Calculated properties

With DD-PBE0 on HSE06 geometries, we obtain for Mg on Ga's site next to Zn on Ga's site in wurtzite GaN (P63mc) (charge 0, spin 1, about Cs symmetry, nucleus: Zn with 4 N at 1.97 to 2.08 Å, part of the defect, 2.08 Å from the atom with the most spin) (remark: probably depends on the cell's size; the isotropic part lacks core polarization) an isotropic part of the zinc-67 hyperfine coupling of -29.9 MHz and a b(⁶⁷Zn) (hyperfine convention A∥ = a + 2b) of 2.51 MHz. Calculations on the etch step (*O)3SiF + HF(g) + H2O(g) → (*O)2SiF2 + *OH + H2O(g) (HF breaking the Si-O back bond, with H2O as the proton's relay; biaxially strained by +2%) on (101) surface of α-cristobalite SiO<sub>2</sub> with a single-silanol density of 4.9 nm⁻² (A<sub>cell</sub> = 1.70 nm²) with transition-state theory on rev-vdW-DF2//r²SCAN+rVV10 (remark: r2SCAN+rVV10 missed its lab check on barriers; a higher saddle may lie on the way; a lower path may exist) yield a log10(k/s⁻¹) for barrier crossing from the adsorbed state at 25 °C of -8.1, a log10(k/s⁻¹) for barrier crossing from the adsorbed state at 250 °C of 0.1 and a log10(k/s⁻¹) for barrier crossing from the adsorbed state at 600 °C of 4.4. With PBEsol ΔSCF on r²SCAN geometries, we obtain for an O atom (bonded to 1 Nb at 1.80 Å and 1 Ru at 2.05 Å with an angle of 98°; bonded to the added Nb; 2.1 Å into the amorphous SiO2 from the electrode's outer plane) at Nb on Si's site (2.5 Å into the amorphous SiO2 from the electrode's outer plane) in a stack of sandwich of non-crystalline SiO<sub>2</sub> between ruthenium (0001) slabs enriched in oxygen by 1.1 atoms per nm² (remark: atoms' shifts narrowly missed their lab check; one small model of the interface) a XPS binding-energy shift of O 1s from the same atom's defect-free value of 0.45 eV, an O 1s initial-state shift referenced to the same atom without the defect of 0.91 eV and a final-state term of ΔE<sub>B</sub>(O 1s) relative to the same atom in the defect-free model of -0.46 eV. Calculations on a wurtzite ZnO(0001) film sandwiched between N-terminated TiN(111) electrodes under short-circuit conditions (8-cation-layer monodomain film, rock-salt TiN electrodes strained to match it) with PBEsol with a finer k-mesh on r²SCAN+rVV10 geometries (remark: the same calculation in HSE06 missed its lab check; an electrode reconstructed; an interface reacted; a band edge may be pinned at the Fermi level) yield an electron SBH at the interface on the tail side of the polarization vector of 0.36 eV, an n-type Schottky barrier with polarisation pointing towards the interface of 0.06 eV, a φ<sub>Bp</sub> at the interface where P points from the electrode into the film of 0.35 eV and a p-type Schottky barrier with polarisation pointing towards the interface of 0.65 eV. With r²SCAN on HSE06 geometries, we obtain for the vacancy-titanium pair (V<sub>O</sub>–Ti<sub>Hf</sub>) in ferroelectric orthorhombic HfO<sub>2</sub> (charge +1, spin 1/2, on the O site with 4 Hf at a mean 2.18 Å, about C1 symmetry, nucleus: Hf with 7 O at 2.09 to 2.24 Å, 3.69 Å from the atom with the most spin) (remark: the electron may be partly the host's own) a net spin within the atom's Voronoi cell of 0.004 electrons. Calculations on an O atom (bonded to 4 Hf at 2.10 to 2.38 Å; 2.7 Å from the defect's centre; 4.2 Å into the amorphous HfO2 from the SiO2/HfO2 interface nearest the channel's lower face) at an O vacancy (charge 0; 4.8 Å into the amorphous HfO2 from the SiO2/HfO2 interface nearest the channel's upper face) in a stack of HfO2/SiO2 on Si(110) with HSE06 ΔSCF (remark: atoms' shifts narrowly missed their lab check; one small model of the interface; not converged with the cell's size) yield a XPS binding-energy shift of O 1s from the same atom's defect-free value of 0.23 eV. Calculations on an O atom (bonded to 1 H at 0.97 Å, 1 Ga at 1.89 Å and 1 In at 2.22 Å; bonded to the added H; 6.3 Å into the amorphous InGaZnO4 from the interface) at C on O's site with added H (charge +7; 4.5 Å into the amorphous InGaZnO4 from the interface) in a stack of amorphous SiO2 on amorphous InGaZnO4 with HSE06 ΔSCF (remark: atoms' shifts narrowly missed their lab check; one small model of the interface; includes a wider rearrangement of the stack; an unsure alignment; atoms move off their sites) yield an O 1s core-level shift with respect to the mean binding energy in the interior of a-InGaZnO<sub>4</sub> without the defect of 2.08 eV. Calculations on gaseous GaMeI (name: iodo(methyl)gallium) with binary-encounter-Bethe (BEB) theory on G0W0 levels//ωB97X-D3(BJ) (remark: not checked against measurements) yield an electron-impact total ionization cross section (TICS) at 50 eV of 12.3 Å², an electron-impact total ionization cross section (TICS) at 70 eV of 12.3 Å², an electron-impact total ionization cross section (TICS) at 100 eV of 11.5 Å², an electron-impact total ionization cross section (TICS) at 200 eV of 8.79 Å², an electron-impact total ionization cross section (TICS) at 500 eV of 5.17 Å² and an electron-impact total ionization cross section (TICS) at 1000 eV of 3.18 Å². With r²SCAN+rVV10, we obtain for the reaction As-Se + HCl → As-Cl + H-Se of one molecule with one As-Se bond in non-crystalline As<sub>2</sub>Se<sub>3</sub> (at one 2.4 Å bond picked as typical, with the attacked As bonded to 3 Se, and the leaving Se to 1 Se and 1 As at an angle of 97° to the bond, with the molecule beside it, before it reacts) (remark: a learned potential made the glass) a net Bader charge of the arsenic atom under attack of 0.50 e, a QTAIM charge of the leaving Se atom of -0.17 e, a net atomic charge of the molecule's Cl from Bader analysis of -0.44 e and a net atomic charge of the transferred H from Bader analysis of 0.33 e. Calculations on the recoil ejection of Ge from the surface of bare Ge(111), with adatoms and rest atoms (2×2) (kick along the outward normal to the Ge atom, which has 4 Ge-Ge bonds to the surface and is outermost, 1.66 nm² cell at 0 K, one trajectory after a recoil of 5.939 eV) with r²SCAN molecular dynamics yield a ΔE<sub>pot</sub> at 14.58 fs of 0.90 eV, a ΔE<sub>pot</sub> at 27.55 fs of 2.01 eV, a ΔE<sub>pot</sub> at 46.01 fs of 3.20 eV, a ΔE<sub>pot</sub> at 69.19 fs of 4.00 eV, a ΔE<sub>pot</sub> at 93.47 fs of 4.39 eV and a ΔE<sub>pot</sub> at 128.84 fs of 4.66 eV. With HSE06-D3(BJ)//r²SCAN+rVV10, we obtain for the reaction O-H* + In(NMe2)3 → O-In(NMe2)2* + HNMe2 (first ligand exchange) on hydroxylated β-Ga<sub>2</sub>O<sub>3</sub>(010) with 5.8 terminal and 5.8 bridging OH/nm² (in-plane supercell area 1.37 nm²) (remark: r2SCAN+rVV10 missed its lab check on barriers; a barrierless path may exist; a more strongly bound state lies off this path; the path ends above the lowest product, and the step's own rise may be far lower) an overall energy barrier including desorption (largest rise from any state to a later one) of 0.40 eV. With HSE06 on r²SCAN geometries, we obtain for an O atom (bonded to 3 Ga; 2.45 Å from the defect) at an O vacancy holding two H (charge +2; as one H on metal and a hydroxyl; the missing O was bonded to 1 In, 1 Ga and 2 Zn; nearest metals Zn at 1.9 Å, Zn at 2.0 Å, Ga at 2.2 Å, In at 2.4 Å and Ga at 3.5 Å) in a-In–Ga–Zn–O with cation ratio In:Ga:Zn = 1:4:1 (remark: such values missed their lab check; a learned potential made the glass; the structure isn't a minimum in HSE06) a ¹⁷O NMR quadrupolar coupling parameter C_Q of 4.64 MHz. Calculations on SiF<sub>4</sub>* → SiF<sub>3</sub>* + F* on Si-terminated IrSi(011) (b < a < c) with 5.1 Cl nm⁻² preadsorbed (slab cell with a surface area of 1.57 nm²) with harmonic transition-state theory on RPBE//rev-vdW-DF2 (remark: the layer rearranges into a higher form than its reference, and a lower one may exist; the reactant is unbound in this method, so this means little) yield a log10 of the forward rate constant in s⁻¹ at 200 °C of -12.1, a log10 of the forward rate constant in s⁻¹ at 300 °C of -8.0 and a log10 of the forward rate constant in s⁻¹ at 400 °C of -5.2. With PBEsol on rescaled r²SCAN geometries, we obtain for a self-supporting film (orientation (100), thickness 1.86 nm) of ScAl (Pm-3m) (11-atomic-layer slab, Al termination on both surfaces, 300 K, current ∥ [010]) (remark: not checked against measurements) a ballistic conductance per unit width G/W of 9.26 G₀/nm, a ballistic electrical conductance divided by cross-section area of 0.390 ×10¹⁵ S/m², a specific ballistic conductance (G/A) divided by its bulk value of 1.05 and a CRTA conductivity divided by the bulk value at identical τ of 1.03. With optB88-vdW//rev-vdW-DF2, we obtain for OH adsorbed on the Mo(321) surface precovered with 1.2 × 10^14 C<sub>6</sub>H<sub>6</sub>/cm² (slab cell with a surface area of 1.67 nm²) (remark: the same calculation in rev-vdW-DF2 missed its lab check on clean surfaces) a ΔE<sub>form</sub> (ref. H<sub>2</sub>O(g) and H<sub>2</sub>(g)) of -1.80 eV. Calculations on ZrC (Fm-3m) (tensile axis ∥ [111], all other σ<sub>ij</sub> = 0) with r²SCAN (remark: past the first instability in r2SCAN) yield an effective elastic modulus of the slowest sound wave at tensile strain ε = 17.5% of 31.5 GPa, an effective elastic modulus of the slowest sound wave at tensile strain ε = 20% of 10.9 GPa and an effective elastic modulus of the slowest sound wave at tensile strain ε = 30% of -66.8 GPa.